Simulation summary

crystal & case & theory & remark & TS energy relative to separated reactants [eV] & activation barrier from the adsorbed state [eV] & inhibitor-induced shift in transition-state energy (inhibited minus uninhibited surface, each at its best site) [eV] \\
\hline
bare TiN(100) slab & reaction Mo(NMe2)4 → C8H23MoN4* + H* (by C-H scission, on the surface's metal atoms; Mo(NMe2)4 = tetrakis(dimethylamido)molybdenum) at a full inhibitor layer of aniline (bound by aniline → C6H6N* + ½ H2; 4.5 per nm²), less one molecule per cell,, 1.78 nm² cell & rev-vdW-DF2//r²SCAN+rVV10 & not checked against measurements; from a constrained structure, not a true saddle & 1.15 & 1.83 & 3.59 \\
NH$_{2}$/NH-terminated amorphous Si$_{3}$N$_{4}$ (4.3 NH$_{2}$/nm², 4.3 NH/nm²) & reaction RuO4 → RuO4* (in which the surface's Si-N bond parts) at a full inhibitor layer of trichloro(propyl)silane (bound by Si(nPr)Cl3 + H* → SiC3H7Cl2* + HCl; 2.6 per nm²), less one molecule per cell,, 1.16 nm² cell & optB88-vdW//r²SCAN+rVV10 & not checked against measurements; a structure isn't fully relaxed; from a constrained structure, not a true saddle; its edge-sharing tetrahedra may be unusually reactive; its electronic state is in doubt; one patch of a glass that a learned potential made; the slab has a lower form & 2.94 & 3.56 & 2.76 \\